Relaxed structures from a DFT study of Al on Y's site next to N on O's site in Y2O3 (Ia-3); on the Y site with 6 O at a mean 2.28 Å

They can include metastable forms, forms that only their symmetry keeps from distorting, and reference structures, such as a clean host or a free molecule. Many lattices were held, and may come from another functional. Learned potentials proposed many of the starting structures, and made any amorphous part.

A supercell with the defect (1 Al, 1 N, 95 O and 63 Y atoms, charge +2, net moment 1 μB), relaxed in HSE06:
160
Lattice="0 -10.6089 -10.6089 -10.6089 10.6089 0 10.6089 0 -10.6089" pbc="T T T"
Y 5.29 -5.29 -21.216
O 6.785 -6.673 -20.166
O 9.592 -9.133 -19.857
O 1.343 -1.023 -19.734
Y 7.604 -5.294 -18.559
Y -2.299 0.009 -18.548
Y 5.296 -2.642 -18.234
Y 0 2.655 -18.214
O 9.229 -6.338 -17.4
O 3.928 -4.261 -17.399
O 1.376 1.05 -17.401
O 6.349 -6.786 -17.289
O 1.045 -3.829 -17.285
O -1.038 -1.49 -17.3
O 6.789 -3.913 -16.952
O 3.806 -1.381 -16.98
O -1.495 1.385 -16.958
Y 7.959 -7.604 -15.913
Y 0.005 -5.302 -15.917
Y 5.316 -5.3 -15.913
Y 2.656 -3.001 -15.912
Y -2.637 -2.322 -15.927
Y 0.004 0 -15.909
Y 2.648 2.304 -15.916
O 3.832 -6.734 -14.856
O -1.485 -3.929 -14.873
O 9.128 -3.911 -14.857
O 1.492 -1.387 -14.865
O -3.842 1.374 -14.872
O -4.25 -1.506 -14.553
O 3.861 -9.751 -14.456
O 4.253 -3.832 -14.526
O 6.364 -1.484 -14.531
O 1.045 1.488 -14.531
O -1.041 3.823 -14.533
O 6.678 -6.369 -14.406
O 1.377 -4.28 -14.411
O -1.384 -1.049 -14.426
O 3.926 1.042 -14.435
Y 5.313 -7.972 -13.611
Y 0.003 -2.645 -13.605
Y -2.35 -5.25 -13.27
Y 3.001 -5.308 -13.27
Y -3.005 -0.009 -13.271
Y 2.305 0.004 -13.261
Y 7.61 0.006 -13.263
Y -2.294 5.301 -13.264
N 1.544 -9.484 -13.041
Y -0.16 -7.817 -12.871
Y -5.312 -2.668 -12.946
Y 5.302 -2.645 -12.919
Y -0.001 2.65 -12.913
O -6.82 -0.995 -12.306
O 1.368 -6.418 -12.062
O 6.686 -4.253 -12.109
O -3.941 -4.237 -12.105
O 3.929 -1.044 -12.098
O -1.393 1.037 -12.093
O 1.38 4.262 -12.099
O 4.272 -6.782 -11.99
O -1.061 -3.793 -11.983
O 1.042 -1.485 -11.981
O -4.274 1.49 -12.001
O 6.36 1.487 -11.988
O 4.262 3.823 -11.989
O -1.044 6.778 -11.993
O 3.805 -3.933 -11.656
O -3.884 -1.37 -11.663
O 6.81 -1.378 -11.657
O -1.548 -6.627 -11.633
O 1.483 1.381 -11.649
O -1.492 3.917 -11.646
Y 2.728 -7.473 -10.551
Y -0.024 -5.26 -10.581
Y 5.338 -5.284 -10.63
Y -2.676 -2.974 -10.601
Y -8.01 -2.306 -10.635
Y 2.653 -2.3 -10.614
Y -5.343 0.026 -10.646
Y -0.003 0.008 -10.609
Y 5.309 -0.002 -10.609
Y -2.655 2.3 -10.615
Y 7.931 2.31 -10.579
Y 2.654 2.998 -10.61
Y 0.003 5.292 -10.603
Y -2.656 7.588 -10.622
Y -0.119 10.471 -10.608
O -6.909 1.389 -9.659
O 1.477 -3.913 -9.557
O 3.819 1.38 -9.555
O -3.826 3.914 -9.568
O 1.498 6.684 -9.551
O -1.51 9.218 -9.569
O -1.507 -1.367 -9.543
O -6.37 -1.466 -9.287
O 1.048 -6.784 -9.232
O -4.265 -3.805 -9.23
O 4.261 -1.491 -9.232
O -1.067 1.492 -9.202
O 1.05 3.803 -9.213
O -4.25 6.781 -9.241
O -1.387 -4.239 -9.113
O 1.377 -1.027 -9.107
O -3.975 1.025 -9.137
O 6.694 1.053 -9.111
O -6.693 4.278 -9.134
O 3.923 4.265 -9.122
O -1.376 6.348 -9.115
Y 0.003 -2.637 -8.304
Y -5.301 2.65 -8.305
Y 5.309 2.668 -8.311
Y 0.005 7.934 -8.288
Y -7.637 -0.001 -7.968
Y -2.315 0.005 -7.951
Y 3.011 -0.013 -7.965
Y -2.987 5.29 -7.963
Y 2.313 5.298 -7.954
Y 2.286 -5.277 -7.927
Y 0.012 2.642 -7.59
Y -5.293 7.938 -7.628
O -3.916 -1.048 -6.793
O -1.371 4.235 -6.793
O -6.683 6.343 -6.796
O -3.908 9.541 -6.818
O 1.057 -3.777 -6.669
O -1.006 -1.472 -6.65
O 1.403 1.028 -6.691
O -6.357 1.483 -6.719
O 4.28 1.499 -6.678
O -4.258 3.785 -6.703
O 3.835 -1.391 -6.374
O -3.806 6.663 -6.362
O -1.437 1.352 -6.287
O -9.122 3.939 -6.348
O 1.507 3.895 -6.321
Y -0.002 -5.287 -5.292
Y -2.654 -2.314 -5.288
Y 0 -0.059 -5.308
Y -5.311 -0.001 -5.314
Y 2.733 2.295 -5.344
Y -2.664 2.99 -5.308
Y -5.303 5.285 -5.316
Y -7.909 7.609 -5.299
Y -5.26 10.572 -5.35
O -3.814 1.375 -4.263
O -6.794 3.919 -4.263
O 1.759 -1.255 -4.093
O -1.059 3.814 -3.926
O -6.328 6.774 -3.942
O -1.324 -1.036 -3.796
O -3.923 4.257 -3.827
O -9.213 6.397 -3.814
O 1.104 1.548 -3.687
Y -5.31 2.651 -2.999
Al -7.854 10.343 -2.954
Y 0.038 -2.641 -2.937
Y -7.61 5.3 -2.655
O -1.365 1.083 -1.467
O -9.659 9.045 -1.27
O -6.799 6.712 -1.064
